Calculated properties

triclinic Te2Se2O3 (space group P1)
functional: r2SCAN+rVV10
volume per atom: 20.0 Å³/atom

triclinic BaGeO2 (space group P-1)
functional: r²SCAN
volume per atom: 18.5 Å³/atom